First-principles data

At the r2SCAN+U level, barium yttrium manganese oxide (Ba5Y8Mn4O21) [I4/m] (600 K) shows a phonon frequency below which 50% of the heat is carried for a grain size of 100 nm of 53 cm^-1 and a phonon frequency below which 90% of the heat is carried for a grain size of 100 nm of 276 cm^-1.
At the DFT-r2SCAN level, Ag1 Cu2 S4 Sb1 [I-42m] (300 K) shows a phonon frequency below which 50% of the heat is carried for a grain size of 100 nm of 41 cm^-1 and a phonon frequency below which 90% of the heat is carried for a grain size of 100 nm of 103 cm^-1.